DFT results

crystal, functional, remark, lg(k_des/s⁻¹) at T = 200 °C, lg(k_des/s⁻¹) at T = 300 °C, lg(k_des/s⁻¹) at T = 400 °C
WO2F adsorbed on W(110), detailed balance with unit sticking on rev-vdW-DF2, this method missed its lab check on binding energies, -36.3, -26.8, -20.1